Computed values

| Compound | Symmetry | System | Functional | Remark | Vibrational frequency in the harmonic approximation [cm^-1] |
|---|---|---|---|---|---|
| α-cristobalite SiO2(101) with 4.9 single silanols per nm² | - | band of the torsion of OH bonded to Si (one mode per cell) at the reacting site after the step O-Ru(C5H5)* + H2O + H2O → O-Ru(OH)* + CpH + H2O (earlier: RuCp2 binds at O-H and loses Cp as CpH), 1.6 nm² cell | GGA-PBEsol | such values missed their lab check in r2SCAN+rVV10; the product may have lower forms | 898 |
| zinc-blende ZnS(110), with one H2S for each top Zn, a third of them split into SH and H | - | band of the torsion of SH2 bonded to Zn (one mode per cell) at the reacting site before the step S-H* + HfCl4 → S-HfCl3* + HCl, 1.2 nm² cell | rev-vdW-DF2 | - | 336 |
| monoclinic HfO2 | P21/c | La on Hf's site next to Si on Hf's site, charge -1, C1 symmetry, local vibrational mode: the 2nd highest of 3 | PBEsol at r2SCAN's lattice | its lab check passed, but had no case like this; the structure may be metastable in r2SCAN | 852 |
| bare surface of amorphous InGaZnO4 | - | band of the umbrella of CH3 bonded to Ga (one mode per cell) at the reacting site before the step AlMe2* → AlMe* + Me* (earlier: AlMe3 monomer dissociates at its bond to Me), 1.2 nm² cell | GGA-PBEsol | such values missed their lab check in r2SCAN+rVV10; one small patch, and a learned potential made the glass | 1171 |